Q: What does r2SCAN give for V_Se^{0} (next to 4 Ca) in BaCa2ZnSe4 [Cmcm, no. 63] (supercell size: 32 atoms)?
A: The average nearest-neighbor outward relaxation at the defect site is 0.126 angstrom and the maximum atomic displacement in the host lattice is 0.254 angstrom.